DFT results

| Formula | Symmetry | Case | Theory | Result |
|---|---|---|---|---|
| hexagonal La3Mg3Ni2Ag(30-31) slab | P-62m, #189 | non-spin-polarized | PBEsol | surface energy σ 0.99 J m⁻² |
| triclinic Ag8In8AsTe7S7At | P1, #1 | - | r2SCAN | formation enthalpy -0.41 eV/atom |